Computed values

Calculations on pyrite-type OsS2 [No. 205] with DFT (PBE) yield a heat of formation of -0.37 eV atom⁻¹. Experimentally, it has a formation enthalpy of -145 kJ/mol, or -0.501 eV/atom (cubic, 298 K). Calculations on a 2D sheet of Zr2TiSnN4Cl4 [No. 42] (1 ML) with PET-OMat-S (machine-learned potential) (remark: doubtful: it includes the strain energy of another functional's geometry) yield a heat of formation of -1.41 eV atom⁻¹. With DFT (PBEsol), we obtain for ordered Zr0.5Ti0.5Si [No. 31] a heat of formation of -0.92 eV atom⁻¹. Calculations on HgB2CSi [No. 31] with AM05 (remark: doubtful: it includes the strain energy of another functional's geometry) yield a heat of formation of 0.43 eV atom⁻¹. With rev-vdW-DF2, we obtain for a 2D sheet of Ge2Sb4S3Te5 [No. 6] (1 ML) a heat of formation of -0.11 eV atom⁻¹. Calculations on SrSnP [No. 129] with r2SCAN meta-GGA (remark: doubtful: it includes the strain energy of another functional's geometry) yield a heat of formation of -0.86 eV atom⁻¹. With PBE+D3(BJ), we obtain for ReSSe [No. 164] a heat of formation of -0.27 eV atom⁻¹. Calculations on TiSiC2 [No. 160] with SevenNet-l3i5 (machine-learned potential) yield a heat of formation of -0.11 eV atom⁻¹.